densified non-crystalline SiO2, reaction Si-O + H2O → Si-OH + H-O of one molecule with one Si-O bond, pre-reaction complex at a representative 1.61 Å Si–O bond, attacked Si coordinated by 4 O, leaving O by 2 Si at 143° to that bond by r²SCAN+rVV10 (remark: the glass is a bond-switching model; other bonds change too) => d(Si–O) between the attacked and leaving atoms 1.62 Å, distance of the molecule's oxygen atom from the attacked silicon atom 2.90 Å, internuclear distance r from the transferred H to the O of the attacking molecule 0.98 Å, distance of the transferred hydrogen atom from the leaving oxygen atom 2.46 Å
Si27C18O45H54 supercell representing low-k OSG (SiCOH) with 2 terminal methyls per 3 Si, reaction Si-O + NH3 → Si-NH2 + H-O of one molecule with one Si-O bond, product state for one 1.63 Å Si–O bond chosen for a low-energy transition state, attacked Si bonded to 4 O, leaving O bonded to 2 Si with a bond angle of 126° by r²SCAN+rVV10 (remark: the glass is a bond-switching model) => d(Si–O) between the attacked and leaving atoms 3.49 Å, distance of the molecule's nitrogen atom from the attacked silicon atom 1.72 Å, internuclear distance r from the transferred H to the N of the attacking molecule 1.94 Å, distance of the transferred hydrogen atom from the leaving oxygen atom 0.98 Å